formula; symmetry; theory; bulk modulus [GPa]
monoclinic CuIn12Sr19; Pm; r2SCAN; 23